First-principles data

LaVO4 in I41/a, started as I41/a by vdW-DF2 -> total energy with respect to the I41/amd structure 15.35 meV/atom
scheelite-type yttrium orthovanadate by PBEsol -> total energy with respect to the I41/amd structure 25.16 meV/atom
orthorhombic indium phosphate in No. 20 by LDA (remark: doubtful: it includes the strain energy of another functional's geometry) -> total energy with respect to the I41/amd structure 99.32 meV/atom
hexagonal strontium disilicide in No. 194 by HSE06 (remark: doubtful: it includes the strain energy of another functional's geometry) -> total energy with respect to the I41/amd structure 10.96 meV/atom